DFT results

MnSe [I-4m2], neutral Se interstitial, 32-atom cell by DFT (r2SCAN) -> total spin moment per cell 0.000 μB, largest atomic spin magnetic moment 4.426 μB
Ag3CuCl4 [I-42m], substitutional Mn impurity at the Cu site (Mn(Cu)), 1 in 4 by WC (remark: doubtful: the moment doesn't fit the electron count, so bands are partly filled on this k-mesh) -> total spin moment per cell 4.837 μB, largest atomic spin magnetic moment 4.171 μB
Mg2FeH6 [Fm-3m], neutral Mg vacancy defect (Vac(Mg)), 36-atom cell by DFT (r2SCAN) -> total spin moment per cell 2 μB, largest atomic spin magnetic moment 0.574 μB
Cs3PS3 [R3m], neutral Cs vacancy defect (Vac(Cs)), 28-atom cell by DFT (LDA) -> total spin moment per cell 1 μB, largest atomic spin magnetic moment 0.419 μB
HPbSeBr [C2/m], substitutional Te impurity at the Br site (Te(Br)), 1 in 6 by DFT (LDA) -> total spin moment per cell 0.911 μB, largest atomic spin magnetic moment 0.448 μB
In2Al4P5Sb [P3m1], neutral Al self-interstitial (Al(i)), 36-atom cell by sX-LDA (remark: doubtful) -> total spin moment per cell 0.500 μB, largest atomic spin magnetic moment 0.068 μB
In2Ga4PSb5 [P3m1], neutral Sb vacancy defect (Vac(Sb)) (site 5 of 5), 48-atom cell by hybrid DFT (HSE06) (remark: doubtful) -> total spin moment per cell 0.000 μB, largest atomic spin magnetic moment 0.000 μB
wolframite-type ScTaO4, substitutional Ru impurity at the Sc site (Ru(Sc)), 1 in 4 by DFT-PBEsol -> total spin moment per cell 1 μB, largest atomic spin magnetic moment 0.645 μB
La3Y2ScO9 [Cm], substitutional Zr impurity at the Y site (Zr(Y)) (site 2 of 2), 1 in 4 by DFT (r2SCAN) -> total spin moment per cell 1 μB, largest atomic spin magnetic moment 0.054 μB
Mg2VO3 [C2/m], neutral O vacancy defect (Va(O)) (next to 3 Mg and 3 V), 48-atom cell by DFT (r2SCAN) -> total spin moment per cell 0.000 μB, largest atomic spin magnetic moment 2.493 μB
KNa2AcI6 [R3], neutral I self-interstitial (I(i)), 30-atom cell by SCAN -> total spin moment per cell 1 μB, largest atomic spin magnetic moment 0.321 μB
monoclinic Y2O3 [C2/m], Pb substituting for Y (site 2 of 3), 1 in 12 by DFT-PBEsol (remark: doubtful: the moment doesn't fit the electron count, so bands are partly filled on this k-mesh) -> total spin moment per cell 0.628 μB, largest atomic spin magnetic moment 0.109 μB
ferroelectric KH2PO4, substitutional Si impurity at the P site (Si(P)), 1 in 4 by DFT (r2SCAN) -> total spin moment per cell 1 μB, largest atomic spin magnetic moment 0.380 μB
6H-ZnS, substitutional Zr impurity at the Zn site (Zr(Zn)) (site 3 of 3), 1 in 18 by DFT-PBEsol (remark: doubtful: the moment doesn't fit the electron count, so bands are partly filled on this k-mesh) -> total spin moment per cell 1.875 μB, largest atomic spin magnetic moment 0.986 μB
CaCu2O2 [I41/amd], Co substituting for Cu, 12.5% Co by LDA+U -> total spin moment per cell 2 μB, largest atomic spin magnetic moment 2.010 μB
PdSiS2Se [C2/m], Bi substituting for Se, 1 in 6 by rVV10 -> total spin moment per cell 1 μB, largest atomic spin magnetic moment 0.168 μB
ZnIn2MnO6 [R3], substitutional Si impurity at the In site (Si(In)) (site 1 of 2), 1 in 8 by DFT-PBEsol -> total spin moment per cell 11 μB, largest atomic spin magnetic moment 2.357 μB
Hf4ZrS2Se8 [P3m1], substitutional Ta impurity at the Hf site (Ta(Hf)) (site 4 of 4), 1 in 12 by r2SCAN+D3(BJ) (remark: doubtful: the moment doesn't fit the electron count, so bands are partly filled on this k-mesh) -> total spin moment per cell 0.615 μB, largest atomic spin magnetic moment 0.264 μB
Cs2MgCrH6 [P-3m1], neutral Cs self-interstitial (Cs(i)), 30-atom cell by DFT (LDA) -> total spin moment per cell 5 μB, largest atomic spin magnetic moment 1.540 μB
Cs4CdZnPb2 [C2/m], neutral Zn vacancy, 32-atom cell by DFT (r2SCAN) -> total spin moment per cell 0.000 μB, largest atomic spin magnetic moment 0.000 μB
InGaAl2N4 [P3m1], neutral In vacancy defect (Vac(In)) (site 2 of 2), 48-atom cell by DFT (LDA) (remark: doubtful: the moment doesn't fit the electron count, so bands are partly filled on this k-mesh) -> total spin moment per cell 2.72 μB, largest atomic spin magnetic moment 0.485 μB
Mg2TiIn3S8 [R-3m], neutral antisite Ti on the Mg sublattice (Ti(Mg)), 28-atom cell by r2SCAN+rVV10 -> total spin moment per cell 4 μB, largest atomic spin magnetic moment 1.203 μB
CaAl2O4 [P21/m], substitutional H impurity at the O site (H(O)) (site 3 of 4), 1 in 16 by DFT (LDA) -> total spin moment per cell 1 μB, largest atomic spin magnetic moment 0.182 μB
BaMg2P2 [I4/mmm], substitutional Si impurity at the P site (Si(P)), 1 in 18 by DFT-PBEsol (remark: doubtful) -> total spin moment per cell 0.248 μB, largest atomic spin magnetic moment 0.051 μB